Simulation summary

Calculations on YMoN₃ (110) (P2₁/m) (11.9 Å thick film) with mBEEF yield a calculated band gap of 1.65 eV.
Calculations on FeRh₂In (110) (Fm3̄m) (4.4 Å thick film) with r2SCAN+rVV10 yield a calculated band gap of 0.00 eV.
With HSE06+D3(BJ), we obtain for a freestanding sheet of Hf₄PtS₁₀ (C2/m) (2-layer-thick film) a calculated band gap of 2.02 eV.
With DFT-HSE06, we obtain for InGa₄PN₃Sb (Cm) a calculated band gap of 0.00 eV.
With SG4, we obtain for Mg₅Zr₄ (I4/mmm) a calculated band gap of 0.00 eV.
Calculations on Ga2SeS (P2/m) with DFT (LDA) yield a calculated band gap of 0.94 eV.
With HISS, we obtain for CaInO₂Cl (100) (C2/m) (21.6 Å thick film) a calculated band gap of 4.10 eV.
Calculations on Ti₄CoZn₃ (P4/mmm) with HSEsol yield a calculated band gap of 0.00 eV.
Calculations on BaRh₂In (101̄0) (R3̄m) (8.0 Å thick film) with BEEF-vdW yield a calculated band gap of 0.00 eV.
Calculations on BaSn₂Ge₂ (100) (I4/mmm) (4.9 Å thick film) with HSEsol yield a calculated band gap of 0.00 eV.
With GW (G0W0 from r2SCAN), we obtain for CaMgGe (Pnma) a calculated band gap of 0.29 eV.
With HISS, we obtain for BaZn₂InSn (P4/nmm) a calculated band gap of 0.00 eV.
With DFT-HSE06, we obtain for RuCoNi₂ (101̄0) (R3̄m) (5.9 Å thick film) a calculated band gap of 0.00 eV.
Calculations on La₂Rh₂Au (110) (Cmmm) (7.6 Å thick film) with HISS yield a calculated band gap of 0.00 eV.
Calculations on HfMoSi (P-62m) with DFT-HSE06 yield a calculated band gap of 0.00 eV.
Calculations on Ga₂AlBAs₄ (010) (Cm) (3.8 Å thick film) with DFT-HSE06 yield a calculated band gap of 2.24 eV.
Calculations on V₈Mo₄Cr (110) (C2/m) (7.6 Å thick film) with HSE03 yield a calculated band gap of 0.00 eV.
Calculations on LaAsS (010) (Pnma) (3.9 Å thick film) with DFT-PBEsol yield a calculated band gap of 0.00 eV.
With DFT-HSE06, we obtain for the (010) surface of CuGa2AsSe2 (Cmc21) (10.3 Å film) a calculated band gap of 1.64 eV.
Calculations on Au2AsPO8 (C2) with DD-r2SCANH yield a calculated band gap of 4.39 eV.
With HSE12, we obtain for the (100) surface of Nb3W3Mo2 (Immm) (9.0 Å film) a calculated band gap of 0.00 eV.
Calculations on the (11-20) surface of YGaSe2 (R-3m) (6.0 Å film) with DFT-HSE06 yield a calculated band gap of 1.05 eV.
With DFT-HSE06, we obtain for TiNb₄C₄ (001) (I4/m) (8.9 Å thick film) a calculated band gap of 0.00 eV.
With DFT-r2SCAN, we obtain for KNaPH (P3m1) a calculated band gap of 1.55 eV.